Calculated properties

Formula & Case & Functional & Highest force resisting the escape of F from the surface [eV/Å] & Outward normal displacement of F at peak force [Å] & Exit angle relative to the surface normal as the fluorine breaks free [°] & Surface-parallel component of the F kinetic energy at escape [eV] & Slab kinetic energy as the F atom clears the surface [eV] & Maximum atomic displacement in the slab as the F atom clears the surface [Å] \\
\hline
m-HfO₂(1̄11) surface, modified from bare by replacing O with 2 F (0.8 nm⁻²) & recoil ejection of F from the surface, kick along the outward normal to the F atom, which has 3 F-Hf bonds to the surface and is outermost, 1.31 nm² cell at 0 K, one trajectory after a recoil of 7.889 eV & r²SCAN molecular dynamics & 2.83 & 0.63 & 8 & 0.05 & 0.33 & 0.32 \\